{"compound": "molybdenum (Mo)", "space_group": "Im3̄m", "system": "diffusion of interstitial boron, p(B₂H₆) = p(H₂) = 1 bar, assuming a dilute solution and no compound formation", "method": "RPBE + harmonic transition-state theory on rescaled r²SCAN geometries and vibrations", "remark": "the same calculation in r2SCAN missed its lab check on diffusivities; beyond the dilute limit, so only a formal value", "common logarithm of the permeability coefficient in atoms per metre per second at 800 °C": 15.2}
{"compound": "rhodium metal (Rh)", "space_group": "Fm3̄m", "system": "diffusion of interstitial boron, p(B₂H₆) = p(H₂) = 1 bar, assuming a dilute solution and no compound formation", "method": "r²SCAN+rVV10 + harmonic transition-state theory on rescaled r²SCAN geometries and vibrations", "remark": "the same calculation in r2SCAN missed its lab check on diffusivities; beyond the dilute limit, so only a formal value", "common logarithm of the permeability coefficient in atoms per metre per second at 100 °C": 1.4, "common logarithm of the permeability coefficient in atoms per metre per second at 400 °C": 13.0, "common logarithm of the permeability coefficient in atoms per metre per second at 800 °C": 18.5}
{"compound": "ruthenium metal (Ru)", "space_group": "P6₃/mmc", "system": "diffusion of interstitial boron, along the [001] axis of most rapid transport, exposed to B₂H₆ and H₂ at 1 bar each, treated as a dilute solid solution with no compound precipitation", "method": "r²SCAN+rVV10 + harmonic transition-state theory on rescaled r²SCAN geometries and vibrations", "remark": "the same calculation in r2SCAN missed its lab check on diffusivities; beyond the dilute limit, so only a formal value", "common logarithm of the permeability coefficient in atoms per metre per second at 400 °C": 8.0, "common logarithm of the permeability coefficient in atoms per metre per second at 800 °C": 15.4}
{"compound": "Cu", "space_group": "Fm-3m", "system": "O migration by the interstitial mechanism, under 1 bar each of H2O and H2, as if the solution stayed dilute and no compound formed", "method": "PBEsol + harmonic transition-state theory on rescaled r²SCAN geometries and vibrations", "remark": "the same calculation in r2SCAN missed its lab check on diffusivities", "common logarithm of the permeability coefficient in atoms per metre per second at 100 °C": -24.0, "common logarithm of the permeability coefficient in atoms per metre per second at 400 °C": -4.1, "common logarithm of the permeability coefficient in atoms per metre per second at 800 °C": 5.2}
{"compound": "TaN", "space_group": "P-6m2", "system": "F migration by the interstitial mechanism, in the fastest direction, along [001], under 1 bar of F2, as if the solution stayed dilute and no compound formed", "method": "PBEsol + harmonic transition-state theory on rescaled r²SCAN geometries and vibrations", "remark": "not checked against measurements; a lower path may have been missed", "common logarithm of the permeability coefficient in atoms per metre per second at 100 °C": -43.7, "common logarithm of the permeability coefficient in atoms per metre per second at 400 °C": -16.3, "common logarithm of the permeability coefficient in atoms per metre per second at 800 °C": -3.5}
{"compound": "RuAl", "space_group": "Pm-3m", "system": "Cl migration by the interstitial mechanism, under 1 bar of Cl2, as if the solution stayed dilute and no compound formed", "method": "r²SCAN + harmonic transition-state theory", "remark": "not checked against measurements; the small cell strains the saddle, raising its energy", "common logarithm of the permeability coefficient in atoms per metre per second at 100 °C": -64.6, "common logarithm of the permeability coefficient in atoms per metre per second at 400 °C": -27.9, "common logarithm of the permeability coefficient in atoms per metre per second at 800 °C": -10.8}
{"compound": "Al3Sc", "space_group": "Pm-3m", "system": "N migration by the interstitial mechanism, under 1 bar each of NH3 and H2, as if the solution stayed dilute and no compound formed", "method": "r²SCAN+rVV10 + harmonic transition-state theory on rescaled r²SCAN geometries and vibrations", "remark": "not checked against measurements; beyond the dilute limit, so only a formal value", "common logarithm of the permeability coefficient in atoms per metre per second at 100 °C": 10.1, "common logarithm of the permeability coefficient in atoms per metre per second at 400 °C": 16.1, "common logarithm of the permeability coefficient in atoms per metre per second at 800 °C": 19.1}
{"compound": "palladium (Pd)", "space_group": "Fm3̄m", "system": "diffusion of interstitial nitrogen, p(NH₃) = p(H₂) = 1 bar, assuming a dilute solution and no compound formation", "method": "PBEsol + harmonic transition-state theory on rescaled r²SCAN geometries and vibrations", "remark": "the same calculation in r2SCAN missed its lab check on diffusivities; run without spin, though r2SCAN would give the crystal moments", "common logarithm of the permeability coefficient in atoms per metre per second at 100 °C": -18.0, "common logarithm of the permeability coefficient in atoms per metre per second at 400 °C": 0.7, "common logarithm of the permeability coefficient in atoms per metre per second at 800 °C": 9.6}
{"compound": "titanium disilicide (TiSi₂)", "space_group": "Fddd", "system": "diffusion of interstitial nitrogen, a < b < c, along the fastest direction [010], p(NH₃) = p(H₂) = 1 bar, assuming a dilute solution and no compound formation", "method": "r²SCAN+rVV10 + harmonic transition-state theory on rescaled r²SCAN geometries and vibrations", "remark": "not checked against measurements", "common logarithm of the permeability coefficient in atoms per metre per second at 100 °C": -5.3, "common logarithm of the permeability coefficient in atoms per metre per second at 400 °C": 7.7, "common logarithm of the permeability coefficient in atoms per metre per second at 800 °C": 13.9}
{"compound": "nickel monosilicide (NiSi)", "space_group": "Pnma", "system": "diffusion of interstitial fluorine, F kicks out Si and occupies its site en route, parallel to [010], the direction of fastest transport, in 1 bar HF + 1 bar H₂, dilute-solution approximation, ignoring compound precipitation", "method": "r²SCAN + harmonic transition-state theory", "remark": "not checked against measurements", "common logarithm of the permeability coefficient in atoms per metre per second at 100 °C": -36.3, "common logarithm of the permeability coefficient in atoms per metre per second at 400 °C": -12.2, "common logarithm of the permeability coefficient in atoms per metre per second at 800 °C": -0.9}
{"compound": "CoAl", "space_group": "Pm-3m", "system": "S migration by the interstitial mechanism, under 1 bar of S2, as if the solution stayed dilute and no compound formed", "method": "RPBE + harmonic transition-state theory on rescaled r²SCAN geometries and vibrations", "remark": "not checked against measurements; run without spin, though r2SCAN would give the crystal moments; the small cell strains the interstitial, raising its energy; the small cell strains the saddle, raising its energy", "common logarithm of the permeability coefficient in atoms per metre per second at 100 °C": -53.3, "common logarithm of the permeability coefficient in atoms per metre per second at 400 °C": -21.8, "common logarithm of the permeability coefficient in atoms per metre per second at 800 °C": -7.1}
{"compound": "elemental silver (Ag)", "space_group": "Fm3̄m", "system": "diffusion of interstitial fluorine, p(HF) = p(H₂) = 1 bar, assuming a dilute solution and no compound formation", "method": "RPBE + harmonic transition-state theory on rescaled r²SCAN geometries and vibrations", "remark": "not checked against measurements", "common logarithm of the permeability coefficient in atoms per metre per second at 100 °C": -9.3, "common logarithm of the permeability coefficient in atoms per metre per second at 400 °C": 2.9, "common logarithm of the permeability coefficient in atoms per metre per second at 800 °C": 8.6}
{"compound": "titanium aluminide (TiAl)", "space_group": "P4/mmm", "system": "diffusion of interstitial phosphorus, along the [001] axis of most rapid transport, exposed to PH₃ and H₂ at 1 bar each, treated as a dilute solid solution with no compound precipitation", "method": "PBEsol + harmonic transition-state theory on rescaled r²SCAN geometries and vibrations", "remark": "not checked against measurements; run without spin, though r2SCAN would give the crystal moments", "common logarithm of the permeability coefficient in atoms per metre per second at 100 °C": -6.7, "common logarithm of the permeability coefficient in atoms per metre per second at 400 °C": 6.8, "common logarithm of the permeability coefficient in atoms per metre per second at 800 °C": 13.2}
{"compound": "VN", "space_group": "P-6m2", "system": "H migration by the interstitial mechanism, no tunneling, in the fastest direction, along [001], under 1 bar of H2, as if the solution stayed dilute and no compound formed", "method": "r²SCAN+rVV10 + harmonic transition-state theory on rescaled r²SCAN geometries and vibrations", "remark": "not checked against measurements", "common logarithm of the permeability coefficient in atoms per metre per second at 100 °C": -5.3, "common logarithm of the permeability coefficient in atoms per metre per second at 400 °C": 5.9, "common logarithm of the permeability coefficient in atoms per metre per second at 800 °C": 11.1}
{"compound": "Mo₃Al", "space_group": "Pm3̄n", "system": "diffusion of interstitial chlorine, p(HCl) = p(H₂) = 1 bar, assuming a dilute solution and no compound formation", "method": "r²SCAN+rVV10 + harmonic transition-state theory on rescaled r²SCAN geometries and vibrations", "remark": "not checked against measurements", "common logarithm of the permeability coefficient in atoms per metre per second at 100 °C": -85.4, "common logarithm of the permeability coefficient in atoms per metre per second at 400 °C": -39.7, "common logarithm of the permeability coefficient in atoms per metre per second at 800 °C": -18.5}
{"compound": "trimolybdenum silicide (Mo₃Si)", "space_group": "Pm3̄n", "system": "diffusion of interstitial fluorine, at 1 bar F₂, assuming a dilute solution and no compound formation", "method": "RPBE + harmonic transition-state theory on rescaled r²SCAN geometries and vibrations", "remark": "not checked against measurements", "common logarithm of the permeability coefficient in atoms per metre per second at 100 °C": -18.2, "common logarithm of the permeability coefficient in atoms per metre per second at 400 °C": -2.1, "common logarithm of the permeability coefficient in atoms per metre per second at 800 °C": 5.5}
{"compound": "Ti2AlN", "space_group": "P63/mmc", "system": "H migration by the interstitial mechanism, no tunneling, in the fastest direction, within the (001) plane, under 1 bar of H2, as if the solution stayed dilute and no compound formed", "method": "r²SCAN + harmonic transition-state theory", "remark": "not checked against measurements", "common logarithm of the permeability coefficient in atoms per metre per second at 100 °C": 12.5, "common logarithm of the permeability coefficient in atoms per metre per second at 400 °C": 15.4, "common logarithm of the permeability coefficient in atoms per metre per second at 800 °C": 16.7}
{"compound": "OsAl", "space_group": "Pm-3m", "system": "B migration by the interstitial mechanism, under 1 bar each of B2H6 and H2, as if the solution stayed dilute and no compound formed", "method": "r²SCAN + harmonic transition-state theory", "remark": "not checked against measurements; beyond the dilute limit, so only a formal value", "common logarithm of the permeability coefficient in atoms per metre per second at 800 °C": 15.6}
{"compound": "trinickel silicide (Ni₃Si)", "space_group": "Pm3̄m", "system": "diffusion of interstitial oxygen, at 1 bar O₂, assuming a dilute solution and no compound formation", "method": "r²SCAN+rVV10 + harmonic transition-state theory on rescaled r²SCAN geometries and vibrations", "remark": "not checked against measurements", "common logarithm of the permeability coefficient in atoms per metre per second at 100 °C": -7.5, "common logarithm of the permeability coefficient in atoms per metre per second at 400 °C": 3.9, "common logarithm of the permeability coefficient in atoms per metre per second at 800 °C": 9.2}
{"compound": "dititanium nitride (Ti₂N)", "space_group": "P4₂/mnm", "system": "diffusion of interstitial oxygen, parallel to [001] (fastest direction), O₂ pressure of 1 bar, dilute-solution approximation, ignoring compound precipitation", "method": "RPBE + harmonic transition-state theory on rescaled r²SCAN geometries and vibrations", "remark": "not checked against measurements; one saddle of the network is mostly a move of host atoms, with an assumed prefactor; beyond the dilute limit, so only a formal value", "common logarithm of the permeability coefficient in atoms per metre per second at 100 °C": 58.2, "common logarithm of the permeability coefficient in atoms per metre per second at 400 °C": 40.0, "common logarithm of the permeability coefficient in atoms per metre per second at 800 °C": 31.6}
{"compound": "tungsten disilicide (WSi₂)", "space_group": "I4/mmm", "system": "diffusion of interstitial boron, along the [001] axis of most rapid transport, exposed to B₂H₆ and H₂ at 1 bar each, treated as a dilute solid solution with no compound precipitation", "method": "r²SCAN + harmonic transition-state theory", "remark": "not checked against measurements", "common logarithm of the permeability coefficient in atoms per metre per second at 100 °C": -36.1, "common logarithm of the permeability coefficient in atoms per metre per second at 400 °C": -7.6, "common logarithm of the permeability coefficient in atoms per metre per second at 800 °C": 5.7}
{"compound": "platinum (Pt)", "space_group": "Fm3̄m", "system": "diffusion of interstitial fluorine, p(HF) = p(H₂) = 1 bar, assuming a dilute solution and no compound formation", "method": "r²SCAN + harmonic transition-state theory", "remark": "not checked against measurements; run without spin, though r2SCAN would give the crystal moments", "common logarithm of the permeability coefficient in atoms per metre per second at 100 °C": -59.6, "common logarithm of the permeability coefficient in atoms per metre per second at 400 °C": -24.9, "common logarithm of the permeability coefficient in atoms per metre per second at 800 °C": -8.7}
{"compound": "nickel monoaluminide (NiAl)", "space_group": "Pm3̄m", "system": "diffusion of interstitial chlorine, at 1 bar Cl₂, assuming a dilute solution and no compound formation", "method": "r²SCAN+rVV10 + harmonic transition-state theory on rescaled r²SCAN geometries and vibrations", "remark": "not checked against measurements; the small cell strains the interstitial, raising its energy; the small cell strains the saddle, raising its energy", "common logarithm of the permeability coefficient in atoms per metre per second at 100 °C": -62.5, "common logarithm of the permeability coefficient in atoms per metre per second at 400 °C": -26.7, "common logarithm of the permeability coefficient in atoms per metre per second at 800 °C": -10.1}
{"compound": "pentatitanium trisilicide (Ti₅Si₃)", "space_group": "P6₃/mcm", "system": "diffusion of interstitial oxygen, parallel to [001] (fastest direction), O₂ pressure of 1 bar, dilute-solution approximation, ignoring compound precipitation", "method": "RPBE + harmonic transition-state theory on rescaled r²SCAN geometries and vibrations", "remark": "not checked against measurements; beyond the dilute limit, so only a formal value", "common logarithm of the permeability coefficient in atoms per metre per second at 100 °C": 51.9, "common logarithm of the permeability coefficient in atoms per metre per second at 400 °C": 36.4, "common logarithm of the permeability coefficient in atoms per metre per second at 800 °C": 29.2}
{"compound": "Nb", "space_group": "Im-3m", "system": "N migration by the interstitial mechanism, under 1 bar each of NH3 and H2, as if the solution stayed dilute and no compound formed", "method": "r²SCAN+rVV10 + harmonic transition-state theory on rescaled r²SCAN geometries and vibrations", "remark": "the same calculation in r2SCAN missed its lab check on diffusivities; beyond the dilute limit, so only a formal value", "common logarithm of the permeability coefficient in atoms per metre per second at 100 °C": 35.0, "common logarithm of the permeability coefficient in atoms per metre per second at 400 °C": 30.0, "common logarithm of the permeability coefficient in atoms per metre per second at 800 °C": 28.0}
{"compound": "Ni3Al", "space_group": "Pm-3m", "system": "O migration by the interstitial mechanism, under 1 bar each of H2O and H2, as if the solution stayed dilute and no compound formed", "method": "r²SCAN + harmonic transition-state theory", "remark": "not checked against measurements; run without spin, though r2SCAN would give the crystal moments", "common logarithm of the permeability coefficient in atoms per metre per second at 100 °C": -17.0, "common logarithm of the permeability coefficient in atoms per metre per second at 400 °C": -0.4, "common logarithm of the permeability coefficient in atoms per metre per second at 800 °C": 7.5}
{"compound": "platinum dialuminide (PtAl₂)", "space_group": "Fm3̄m", "system": "diffusion of interstitial nitrogen, p(NH₃) = p(H₂) = 1 bar, assuming a dilute solution and no compound formation", "method": "RPBE + harmonic transition-state theory on rescaled r²SCAN geometries and vibrations", "remark": "not checked against measurements; a lower, broken-up form of the interstitial isn't counted", "common logarithm of the permeability coefficient in atoms per metre per second at 100 °C": -9.4, "common logarithm of the permeability coefficient in atoms per metre per second at 400 °C": 5.5, "common logarithm of the permeability coefficient in atoms per metre per second at 800 °C": 12.7}
{"compound": "dinickel silicide (Ni₂Si)", "space_group": "Pnma", "system": "diffusion of interstitial hydrogen, tunneling neglected, along the fastest direction [010], p(H₂) = 1 bar, assuming a dilute solution and no compound formation", "method": "PBEsol + harmonic transition-state theory on rescaled r²SCAN geometries and vibrations", "remark": "not checked against measurements; reaching this path from the most stable site may cost more", "common logarithm of the permeability coefficient in atoms per metre per second at 100 °C": 2.5, "common logarithm of the permeability coefficient in atoms per metre per second at 400 °C": 10.1, "common logarithm of the permeability coefficient in atoms per metre per second at 800 °C": 13.6}
{"compound": "palladium silicide (Pd₂Si)", "space_group": "P6̄2m", "system": "diffusion of interstitial oxygen, along the [001] axis of most rapid transport, exposed to H₂O and H₂ at 1 bar each, treated as a dilute solid solution with no compound precipitation", "method": "PBEsol + harmonic transition-state theory on rescaled r²SCAN geometries and vibrations", "remark": "not checked against measurements; one saddle of the network is mostly a move of host atoms, with an assumed prefactor; reaching this path from the most stable site may cost more", "common logarithm of the permeability coefficient in atoms per metre per second at 100 °C": -24.3, "common logarithm of the permeability coefficient in atoms per metre per second at 400 °C": -4.3, "common logarithm of the permeability coefficient in atoms per metre per second at 800 °C": 5.2}
{"compound": "IrAl", "space_group": "Pm3̄m", "system": "diffusion of interstitial hydrogen, over-barrier hopping only, P_H₂ = 1 bar, extrapolated from the dilute limit, compound precipitation ignored", "method": "RPBE + harmonic transition-state theory on rescaled r²SCAN geometries and vibrations", "remark": "not checked against measurements; the real crystal is probably full of vacancies, unlike this ideal one", "common logarithm of the permeability coefficient in atoms per metre per second at 100 °C": -11.0, "common logarithm of the permeability coefficient in atoms per metre per second at 400 °C": 2.6, "common logarithm of the permeability coefficient in atoms per metre per second at 800 °C": 8.9}
{"compound": "ruthenium monosilicide (RuSi)", "space_group": "Pm3̄m", "system": "diffusion of interstitial hydrogen, over-barrier hopping only, P_H₂ = 1 bar, extrapolated from the dilute limit, compound precipitation ignored", "method": "r²SCAN + harmonic transition-state theory", "remark": "not checked against measurements; rough, as the barrier is comparable to kT", "common logarithm of the permeability coefficient in atoms per metre per second at 100 °C": -8.7, "common logarithm of the permeability coefficient in atoms per metre per second at 400 °C": 3.9, "common logarithm of the permeability coefficient in atoms per metre per second at 800 °C": 9.6}
{"compound": "niobium mononitride (NbN)", "space_group": "P6̄m2", "system": "diffusion of interstitial hydrogen, tunneling neglected, along the fastest direction [001], p(H₂) = 1 bar, assuming a dilute solution and no compound formation", "method": "PBEsol + harmonic transition-state theory on rescaled r²SCAN geometries and vibrations", "remark": "not checked against measurements", "common logarithm of the permeability coefficient in atoms per metre per second at 100 °C": -6.6, "common logarithm of the permeability coefficient in atoms per metre per second at 400 °C": 5.2, "common logarithm of the permeability coefficient in atoms per metre per second at 800 °C": 10.6}